| Formula | Space group | System | Functional | Remark | Result |
|---|---|---|---|---|---|
| strontium iron iridium phosphide SrFeIrP₂ | I4̄m2, #119 | - | r2SCAN+SOC | - | MCA constant 4.39 MJ/m³; magnetocrystalline anisotropy (MCA) 2.5 meV per magnetic atom |
| IrTlH₂Cl₈ | P1̄, #2 | - | r2SCAN+rVV10 | - | EFG asymmetry (Tl) 0.32; EFG V_zz (Ir) -15.5 ×10²¹ V/m²; EFG asymmetry (Ir) 0.06; Ir quadrupolar coupling constant C_Q (absolute value) 306 MHz; frequency of the uppermost Ir NQR line 153 MHz |
| intermetallic Mg₅Rh₄Au | P4/mmm, #123 | 197Au Mössbauer resonance | r2SCAN meta-GGA | - | quadrupole splitting ΔE_Q of Au -1.77 mm/s; EFG V_zz (Au) -16.7 ×10²¹ V/m²; EFG asymmetry (Au) 0.00 |
| CaGe2O5 | P-1 | Al on Ge's site, site 1a at 0 0 0, in the growth that favours it most | r2SCAN with HSE06 band edges | further charges may be stable | defect formation energy ΔH_D,q (q = 0, E_F = E_V) 1.45 eV |
| intermetallic Zr₄IrPt | P4/mcc, #124 | 193Ir Mössbauer resonance | r2SCAN meta-GGA | - | quadrupole splitting ΔE_Q of Ir -3.60 mm/s; EFG V_zz (Ir) -23.3 ×10²¹ V/m²; EFG asymmetry (Ir) 0.00 |
| intermetallic NbVPt₂ | Cmmm, #65 | - | r2SCAN meta-GGA | - | EFG V_zz (Pt) -9.60 ×10²¹ V/m²; EFG asymmetry (Pt) 0.55 |
| intermetallic Cs₂Au₂Hg | C2/c, #15 | - | r2SCAN meta-GGA | - | Au quadrupolar coupling constant C_Q (absolute value) 304 MHz; frequency of the uppermost Au NQR line 158 MHz; EFG V_zz (Hg) 18.6 ×10²¹ V/m²; EFG asymmetry (Hg) 0.39; Hg quadrupolar coupling constant C_Q (absolute value) 174 MHz; frequency of the uppermost Hg NQR line 89.2 MHz |
| Sr2CuSi | Amm2 | - | r2SCAN meta-GGA | - | enthalpy of formation -0.3 eV atom⁻¹ |
| intermetallic LaIr₂PdAl₄ | R3̄m, #166 | - | r2SCAN meta-GGA | - | Ir quadrupolar coupling constant C_Q (absolute value) 59.2 MHz; frequency of the uppermost Ir NQR line 29.6 MHz |
| terbium platinum antimonide TbPtSb | F4̄3m, #216 | Sb monovacancy (VSb) | DD-RSH-CAM | 4f levels left out | (+/0) charge transition level above the VBM 0.17 eV; donor ionization energy (+/0) 0.52 eV |
| intermetallic Ca₂CuAu | Amm2, #38 | - | r2SCAN meta-GGA | - | Au quadrupolar coupling constant C_Q (absolute value) 207 MHz; frequency of the uppermost Au NQR line 112 MHz |
| monoclinic SrSiO₃(111̄) covered by tetragonal TaP(001) | - | - | r2SCAN+rVV10 | this method failed a lab check: work of separation | separation work 0.41 J/m^2 |
| intermetallic Ir₂ZnIn | P4/mmm, #123 | 193Ir Mössbauer resonance | r2SCAN meta-GGA | - | quadrupole splitting ΔE_Q of Ir 0.07 mm/s; EFG V_zz (Ir) 0.43 ×10²¹ V/m²; EFG asymmetry (Ir) 0.00 |
| Ga₄HgAs₄S | R3m, #160 | - | r2SCAN meta-GGA | - | one-dimensional r.m.s. amplitude of vibration of mercury atoms at 0 K 0.045 Å; one-dimensional r.m.s. amplitude of vibration of gallium atoms at 0 K 0.043 Å; one-dimensional r.m.s. amplitude of vibration of arsenic atoms at 0 K 0.041 Å; one-dimensional r.m.s. amplitude of vibration of sulfur atoms at 0 K 0.052 Å |
| rhodium iridium zinc silicide RhIrZn₄Si₂ | P6̄m2, #187 | - | r2SCAN meta-GGA | - | EFG V_zz (Ir) -0.93 ×10²¹ V/m²; EFG asymmetry (Ir) 0.00; Ir quadrupolar coupling constant C_Q (absolute value) 18.4 MHz; frequency of the uppermost Ir NQR line 9.18 MHz |
| As₂TeSe₂ | C2/m, #12 | N incorporated on the Te sublattice (NTe), in the growth environment that most promotes this defect | r2SCAN+rVV10 with HSE06 band edges | - | defect formation energy ΔH_D,q (q = -1, E_F = E_V) 3.14 eV |
| InPSe3S | P1 | - | r2SCAN+rVV10 | - | one-dimensional r.m.s. amplitude of vibration of indium atoms at 0 K 0.043 Å; one-dimensional r.m.s. amplitude of vibration of phosphorus atoms at 0 K 0.048 Å; one-dimensional r.m.s. amplitude of vibration of selenium atoms at 0 K 0.049 Å; one-dimensional r.m.s. amplitude of vibration of sulfur atoms at 0 K 0.058 Å |
| sodium magnesium protactinium selenide Na₂MgPaSe₄ | P2/m, #10 | - | r2SCAN+rVV10 | - | enthalpy of formation -1.5 eV atom⁻¹ |
| Sr2VN3 | C2/c | V vacancy | r2SCAN with HSE06 band edges | - | (-/3-) charge transition level above the VBM 2.52 eV; (-/3-) charge transition level below the CBM 0.02 eV |
| SrHgZnF6 | P-31c | - | r2SCAN meta-GGA | - | Hg quadrupolar coupling constant C_Q (absolute value) 111 MHz; frequency of the uppermost Hg NQR line 55.6 MHz |
| hafnium zirconate (HfZrO₄) | P1̄, #2 | Al incorporated on the Hf sublattice (AlHf), in the growth environment that most promotes this defect | r2SCAN with HSE06 band edges | - | defect formation energy ΔH_D,q (q = +1, E_F = E_V) 1.64 eV; defect formation energy ΔH_D,q (q = 0, E_F = E_V) 2.68 eV; defect formation energy ΔH_D,q (q = -1, E_F = E_V) 3.79 eV |
| cubic indium monophosphide | F4̄3m, #216 | Mo incorporated on the In sublattice (MoIn) | HSE06 hybrid DFT | - | zero-phonon line (ZPL) for hole capture at q = 0 0.98 eV; relaxation energy for hole capture in charge state 0 0.13 eV; PL peak position for radiative hole capture by the 0 charge state 0.85 eV; luminescence band width at 300 K for capture of a hole by the defect with charge 0 0.19 eV |
| strontium gallium iridium oxide SrGaIrO₅ | C2/c, #15 | - | r2SCAN shifted to the HSE06 gap | - | direct contribution to the absorption coefficient at 589 nm 24 per μm |
| intermetallic CaLa₃Ir₂ | Ibam, #72 | 193Ir Mössbauer resonance | r2SCAN meta-GGA | - | quadrupole splitting ΔE_Q of Ir 1.37 mm/s; EFG V_zz (Ir) 8.58 ×10²¹ V/m²; EFG asymmetry (Ir) 0.47 |